First-principles data

PrHg2 (P6/mmm), +2.4% shear strain between [1-100] and [0001] / PBE (remark: not the ground state) / mean nearest-neighbour distance: 3.104 Å / shortest Pr–neighbor distance in the first coordination shell: 3.376 Å / distance from praseodymium to the furthest atom in its first coordination sphere: 3.450 Å